Simulation summary

LuH3 (P-3c1), Hf substituting for Lu, 1 in 6 by HSE06 hybrid DFT (remark: doubtful: the cell isn't fully relaxed) => substitution energy 1.16 eV
V2Pt3S3Se7 (Cm), sheet, 1 layer by r2SCAN+D3(BJ) => formation energy -0.50 eV per atom